Relaxed structures from a DFT study of Re on Si's site in SiO2 (P3221)

They can include metastable forms, forms that only their symmetry keeps from distorting, and reference structures, such as a clean host or a free molecule. Many lattices were held, and may come from another functional. Learned potentials proposed many of the starting structures, and made any amorphous part.

A supercell with the defect (96 O, 1 Re and 47 Si atoms, charge +1), relaxed in HSE06:
144
Lattice="-12.2981 4.2602 0 -2.4596 -12.7805 0 7.3788 4.2602 10.8321" pbc="T T T"
Si -3.58 -6.252 0.026
Si -10.996 -2.01 0.007
Si -6.069 -2.008 0.001
Si -1.178 -2.024 -0.001
Si -8.552 2.248 0.009
O -4.594 -10.352 0.648
O -12.008 2.472 0.62
O -7.096 2.517 0.634
O -7.127 -6 0.7
O -2.157 -5.938 0.705
O -9.547 -1.757 0.656
O -4.623 -1.768 0.667
O -9.669 -6.674 1.042
O -4.637 -6.739 1.137
O -12.156 -5.654 1.088
O -12.007 -2.521 1.157
O -7.083 -2.506 1.153
O -2.17 -2.503 1.179
O -9.55 1.749 1.172
O -4.624 1.787 1.152
O -2.202 -11.3 1.263
Si -6.081 -6.515 1.814
Si -1.146 -6.507 1.826
Si -3.632 -2.291 1.827
Si -8.527 -2.244 1.808
Si -11.016 1.989 1.797
Si -6.084 2.021 1.793
Si -3.697 -10.865 1.875
Si -10.954 -6.445 1.952
O -11.572 -7.853 2.401
O -6.58 -7.917 2.427
O -1.705 -7.915 2.387
O -6.586 0.639 2.444
O -4.131 -3.689 2.456
O -9.037 -3.627 2.465
O 0.768 -3.639 2.467
O -1.767 0.562 2.518
O 1.331 -1.114 2.922
O -6.033 3.155 2.94
O -3.504 -9.704 2.958
O -1.043 -5.451 3.034
O -6.006 -5.423 2.996
O -3.606 -1.201 3.022
O -8.456 -1.12 2.963
O -10.755 -5.461 3.186
Si -7.543 -8.499 3.585
Si -2.597 -8.523 3.588
Si -5.062 -4.286 3.635
Si -0.14 -4.265 3.645
Si -7.512 0.014 3.609
Si -10.041 4.283 3.574
Si -9.874 -4.212 3.709
Si -2.698 -0.057 3.687
O -3.539 -7.386 4.215
O -8.471 -7.325 4.192
O 1.335 1.172 4.218
O -10.853 -3.091 4.309
O -5.982 -3.13 4.275
O -1.108 -3.142 4.272
O -3.612 1.118 4.295
O -8.433 1.16 4.268
O -1.645 -9.111 4.746
O -9.093 3.67 4.713
O -4.159 3.655 4.748
O -4.146 -4.912 4.809
O 0.817 -4.847 4.807
O -1.748 -0.658 4.838
O -6.573 -0.623 4.756
O -8.898 -4.788 4.853
Si -8.494 -6.252 5.404
Si -3.601 -6.302 5.412
Si -6.058 -1.995 5.416
Si -1.181 -2.038 5.445
Si -8.534 2.32 5.382
Si -3.641 2.284 5.413
Si 1.302 2.278 5.398
Si 1.331 -6.224 5.459
O -7.022 -6.124 6.031
O -2.175 2.535 6.026
O 2.761 2.493 6.036
O -7.077 2.683 5.981
O -2.152 -6.042 6.062
O 0.284 -1.775 6.055
O -9.521 -1.709 6.122
O -4.608 -1.743 6.079
O 0.285 1.79 6.548
O -7.069 6.035 6.538
O -4.579 -6.877 6.565
O 0.316 -6.747 6.595
O -2.166 -2.564 6.615
O -7.058 -2.487 6.59
O 2.78 -2.438 6.565
O -4.646 1.826 6.588
Si -6.126 2.104 7.143
Si -6.045 -6.662 7.185
Si -1.143 -6.512 7.232
Si -8.513 -2.274 7.241
Si -3.618 -2.265 7.238
Si 1.313 -2.242 7.206
Si -1.171 2.035 7.188
Si 3.773 2 7.191
O -6.781 0.708 7.621
O -1.711 0.65 7.808
O 3.257 0.617 7.833
O -4.152 4.768 7.844
O -1.657 -7.888 7.888
O -9.035 -3.653 7.876
O -4.206 -3.621 7.893
O 0.83 -3.629 7.869
O -5.979 -5.545 8.35
O -1.072 -5.375 8.377
O -3.519 -1.162 8.414
O 1.36 -1.119 8.363
O -6.069 3.093 8.415
O -1.092 3.137 8.363
O 3.838 3.113 8.357
O 3.885 -5.448 8.451
Si -7.495 0.049 8.881
Si 2.308 -8.538 9.021
Si -5.099 -4.381 8.978
Si -0.114 -4.252 9.022
Si -2.588 0.021 8.999
Si 2.329 -0.001 8.998
Si -5.1 4.225 9.036
Si -0.147 4.261 9.027
O -6.239 -3.316 9.581
O 1.372 -7.395 9.664
O -1.049 -3.12 9.685
O -6.189 -0.591 9.718
O -3.538 1.127 9.681
O 1.413 1.131 9.679
O -6.021 5.388 9.659
O -1.091 5.403 9.671
O 3.982 -3.21 9.802
O 3.286 -0.67 10.112
O -1.605 -0.578 10.128
O -4.197 -4.887 10.204
O 0.837 -4.882 10.169
O -4.163 3.622 10.2
O 0.779 3.627 10.185
O 5.691 3.624 10.191
Si 1.311 -6.274 10.82
Re -6.077 -2.01 10.829
Si -1.157 -1.965 10.802
